Calculated properties

We ran r2SCAN meta-GGA on LaTaN3(1 0 0) surface (Imma, No. 74) and found that its γ_surf is 0.33 J/m². We ran r2SCAN meta-GGA on Cd2PbAs4(0 0 1) surface (Pnma, No. 62) and found that its γ_surf is 0.34 J/m². When Ba7CaW8N24(1 0 0) surface (P1, No. 1) is calculated with r2SCAN meta-GGA (remark: may be polar), the γ_surf is 0.84 J/m². When Sc5Pd2Bi(1 0 5) surface (I4/mcm, No. 140) is calculated with r2SCAN meta-GGA, the γ_surf is 1.16 J/m². We ran r2SCAN meta-GGA on niobium tin carbide MAX phase(0001) surface and found that its γ_surf is 1.65 J/m². When Ca2MnPd7P3(0 0 1) surface (I-4m2, No. 119) is calculated with r2SCAN meta-GGA, the γ_surf is 1.15 J/m². We ran r2SCAN meta-GGA on MgZn2S3(1 3 2) surface (Fdd2, No. 43) and found that its γ_surf is 0.59 J/m². We ran r2SCAN meta-GGA on RhNb31N32(1 0 0) surface (Pm-3m, No. 221) and found that its γ_surf is 1.01 J/m².